First-principles data

| compound | symmetry | case | theory | remark | result |
|---|---|---|---|---|---|
| monoclinic hafnium oxide | P2_1/c, monoclinic | Ir atom occupying a Hf lattice site (Ir_Hf), net spin moment: 0 μB for charge -1, 1 μB for charge -2 | HSE06 | a lower electronic state was found; one charge is never the lowest (negative U); such energies were too low in their lab check | vertical photoionization energy for electron emission from charge state -2 4.16 eV |
| α-quartz silica | P3_221, trigonal | As atom occupying a Si lattice site next to an interstitial H atom (As_Si–H_i), net spin moment: 0 μB for charge 0, 1 μB for charge -1 | r2SCAN | it has rearranged away from the named sites; one charge is never the lowest (negative U); such energies were too low in their lab check | vertical photoionization energy for electron emission from charge state -1 3.11 eV; E_em^vert (h⁺ capture, initial q = -1) 3.50 eV |